intermetallic TaMo in Imma, orthorhombic by r2SCAN meta-GGA => rigidity modulus 82 GPa, tensile modulus 221 GPa
BiVO4 (bismuth vanadium oxide) in I-42m, tetragonal by r2SCAN meta-GGA => high-frequency dielectric constant ε_∞ (r2SCAN) 5.62